DFT results

## scandium(III) selenide in R-3, no. 148, point defect Vac(Sc)^{0} (site 2 of 3), simulation box of 40 atoms
mTASK results
theoretical widest gap near the Fermi level: 2.078 eV
theoretical gap between filled and empty levels: 0.000 eV
experiment: undoped Sc2Se3 (Fddd): band gap 2.13 eV

## (110)-oriented NbMo2Pt surface in Ama2, no. 40, film 6.1 angstroms in thickness
MACE-MPA-0 (machine-learned potential) results
surface energy: 2.48 J/m²